HSE06 hybrid DFT predicts that orthorhombic K₂Te₃ (space group No. 62) has a calculated E_gap of 1.3 eV.
HSE06 hybrid DFT predicts that Ge2SiH2SeCl2 (space group P21/c) has a calculated E_gap of 1.9 eV.